Simulation summary

Formula  Space group  Method  Result
Mg3 Mo4 O16 Zn1  C2, #5  DFT-HSE06  density 4.945 g/cc; mean NN distance 1.844 angstrom; length of lattice vector a 9.385 angstrom; unit cell dimension b 11.42 angstrom; unit cell dimension c 6.776 angstrom; β angle of the conventional unit cell 134.0 deg
Cu1 Hf2 Ni5  Pmm2, #25  DFT-r2SCAN  density 11.51 g/cc; mean NN distance 2.513 angstrom; average distance from Ni to its 12 nearest neighbors 2.623 angstrom; average distance from Cu to its 12 nearest neighbors 2.645 angstrom
ordered Ta0.5Nb0.5S2  C2/m, #12  r²SCAN+D3(BJ)  density 5.796 g/cc; mean NN distance 2.458 angstrom; length of lattice vector a 24.70 angstrom; unit cell dimension b 3.323 angstrom; unit cell dimension c 5.772 angstrom; β angle of the conventional unit cell 103.5 deg
Pb3 S1 Se5 Sn2  C2/m, #12  DFT-r2SCAN  density 6.589 g/cc; mean NN distance 2.814 angstrom; length of lattice vector a 13.47 angstrom; unit cell dimension b 5.967 angstrom; unit cell dimension c 8.581 angstrom; β angle of the conventional unit cell 110.0 deg